{"formula": "ordered Hg0.5Zn0.5S0.5Te0.5", "sg": "R3m, #160", "xc": "SevenNet-0 (machine-learned potential)", "lowest Γ-point phonon frequency excluding acoustic modes (imaginary reported as negative) [1/cm]": 35.44}